Calculated properties

r²SCAN molecular dynamics run on fluorinated monoclinic HfO2(001), with 7.6 bridging F per nm², then modified (added HF: 0.9 per nm²), recoil ejection of F from the surface, kick along the outward normal to the F atom, which has 1 F-Hf bond to the surface and is outermost, 1.06 nm² cell at 0 K, one trajectory after a recoil of 8.155 eV (remark: the fragment may still share charge with the slab where its flight was stopped) finished: force pulling the F back (at 58.06 fs) = 0.41 eV/Å
HSE06 run on oxygen-vacancy–sulfur complex near the interface of an amorphous HfO2 film on amorphous In2O3, 2.4 Å into the amorphous In2O3 from interface 1 (remark: one site in one model) finished: net spin moment (charge state +2) = 0.00 μB, length of the S atom's shortest bond, to O (charge state +2) = 1.632 Å, intrinsic atomic orbital (IAO) charge of the S atom (charge state +2) = 0.29 e
r²SCAN+rVV10 run on a single Ir adatom at a B step (with a triangular microfacet) of Pd(111) (remark: this method missed its lab check on metal adatoms; the adatom is metastable, as it's lower once it enters or rearranges the surface; the slab's magnetism may be an artefact) finished: adsorption energy at the step's foot, from the free atom (negative if bound) = -5.680 eV
r²SCAN + transition-state theory run on Cl interstitial in amorphous In-Ga-Zn-O (In:Ga:Zn = 1:1:4), mean over sites (remark: a learned potential made the glass; not checked against measurements; a lower hop is often missed; one hop doesn't show how mobile it is) finished: log10 of the lowest-barrier hop's rate per second (charge -1, Cl moves to another place, at 100 °C) = -8.2, log10 of the lowest-barrier hop's rate per second (charge -1, Cl moves to another place, at 250 °C) = -2.4, log10 of the lowest-barrier hop's rate per second (charge -1, Cl moves to another place, at 400 °C) = 0.8
RPBE//rev-vdW-DF2 run on reaction Ni(dmap)2(g) + 5/3 Al(CH3)3(g) → NiAl(s) + 2/3 AlH2(dmap)(g) + 4/3 CH3N(CH3)CH2C(CH3)O(g) + 5 CH3(g), dmap: 1-dimethylamino-2-propoxide (remark: this method missed its lab check, putting depositions too far uphill) finished: electronic reaction energy = 6.39 eV, reaction free energy with each gas at 1 bar (200 °C) = 2.50 eV, reaction free energy with each gas at 1 bar (300 °C) = 1.82 eV, reaction free energy with each gas at 1 bar (400 °C) = 1.15 eV
DD-PBE0 on HSE06 geometries run on low quartz (silicon(IV) oxide), interstitial Na adjacent to a Sn dopant on a Si site (Na_i–Sn_Si), charge 0, spin 1/2, about C1 symmetry, nucleus: Na with 6 O at 2.19 to 2.42 Å, part of the defect, 2.89 Å from the atom with the most spin finished: quadrupole coupling eQVzz/h of ²³Na = -3.70 MHz, net spin on the atom (in its Voronoi cell) = 0.000 electrons
rev-vdW-DF2 run on the reaction SiH3Cl* → SiH3* + Cl* on Si-terminated C54-TiSi2(111) precovered with 1.7 C6H6 per nm², 1.82 nm² cell (remark: this method missed its lab check on clean surfaces' barriers; only an estimate, as no saddle converged) finished: reverse activation barrier from the separately adsorbed products = 0.44 eV, energy of the transition state relative to the gas-phase reactant = -0.38 eV
PW6B95-D3(BJ)//ωB97X-D3(BJ) (ωB97X-V for some structures) run on exit-channel complex of the gas-phase ReCl5 + SiH(CH3)3 → ReHCl4 + SiCl(CH3)3 ligand exchange, triplet (remark: not checked against measurements; strong spin-orbit coupling is left out) finished: enthalpy at 298 K relative to the separated reactants = -82.9 kJ/mol
r²SCAN on HSE06 geometries run on monoclinic ZrO2 (space group P21/c), Au on Zr's site, charge +2, spin 1/2, about C1 symmetry, nucleus: O with 1 Au at 2.01 Å and 2 Zr at 2.18 to 2.26 Å, 2.64 Å from the atom with the most spin (remark: in a test radical the isotropic part was over 25% off the all-electron value) finished: isotropic ¹⁷O hyperfine coupling a = -8.17 MHz, axial ¹⁷O hyperfine coupling b (A∥ = a + 2b) = -8.50 MHz
PBEsol run on single Cu adatom on the Al_0.75Pd_0.25 top layer of Al(111) (remark: not checked against measurements; a lower route may have been missed; a lower site may have been missed; the adatom is metastable, as it's lower once it enters or rearranges the surface; the adatom is partly embedded, or the surface buckles under it; probably depends on the cell's size; the added element's arrangement is assumed) finished: hopping diffusion barrier in the easiest direction = 0.817 eV
HSE06 run on GaN (gallium mononitride), Mg dopant on a Ga site adjacent to a Mg dopant on a Ga site (MgGa–MgGa), in its lowest form at each charge (remark: the pair may not be bound; not checked against measurements) finished: change in formation energy at a hydrostatic volume change of -1.5% (charge -2, Fermi level at the valence band top) = 124 meV, change in formation energy at a hydrostatic volume change of +1.5% (charge -2, Fermi level at the valence band top) = -128 meV, change in formation energy at -2% biaxial strain in the (001) plane (charge -2, Fermi level at the valence band top) = 157 meV, change in formation energy at +2% biaxial strain in the (001) plane (charge -2, Fermi level at the valence band top) = -500 meV, change in formation energy at -1% strain under uniaxial stress along [100] in the most favourable orientation (charge -2, Fermi level at the valence band top) = -47 meV, change in formation energy at +1% strain under uniaxial stress along [100] in the most favourable orientation (charge -2, Fermi level at the valence band top) = -110 meV
r²SCAN+rVV10//rev-vdW-DF2 run on RuOF4 adsorbed on Ru(0001) precovered with 4.9 C2H5 per nm², 1.02 nm² cell (remark: the same calculation in rev-vdW-DF2 missed its lab check on clean surfaces; the layer has a lower arrangement that the search missed; the search may have missed a lower arrangement of the layer) finished: adsorption energy (negative if bound) = -5.60 eV, change in adsorption energy from the clean surface (positive if weaker) = -0.20 eV
LAK on r²SCAN geometries run on 2H-CdS (P6₃mc) doped with Cl at 6.25% of the S sites (1.2×10²¹ Cl per cm³), periodic array of neutral dopants, at the undoped r2SCAN+rVV10 lattice, no spin-orbit coupling (remark: not checked against measurements) finished: number of free electrons per dopant = 1
B3LYP-D4/C-PCM with 12 explicit outer waters run on dication [Au(C2HO4)(H2O)3]²⁺ in water, square planar, singlet, ligand bound by 1 carboxyl O, protonated at carboxyl O; ligand, in any protonation state: oxalate (remark: a species may have a lower form) finished: mean bond length from Au to the ligand's carboxyl O = 2.003 Å, mean bond length from Au to water = 2.003 Å, number of hydrogen bonds donated to the outer waters = 7, number of hydrogen bonds accepted from the outer waters = 1
rev-vdW-DF2//r²SCAN+rVV10 run on H-covered Si(111), reaction GeCl4(g) + H* → GeCl3* + HCl(g) (exchange with a surface group; the two bonds swap partners) at a surface Si atom, 1.15 nm² cell (remark: not checked against measurements) finished: activation barrier (from the adsorbed state) = 2.00 eV, transition-state energy (relative to the separated reactants) = 1.71 eV, reverse barrier (from the adsorbed products) = 2.18 eV, overall barrier (largest rise from any state to a later one, desorption included) = 2.00 eV
RPBE//rev-vdW-DF2 run on WO2Cl2 adsorbed on the I-precovered (5.6 nm⁻²), Si-terminated (112) surface of tetragonal WSi2, 1.24 nm² cell (remark: may include a further rebuilding of the surface; a rough estimate, and no saddle; the path's top lies elsewhere) finished: energy to press the molecule through the layer, relative to the gas = 3.08 eV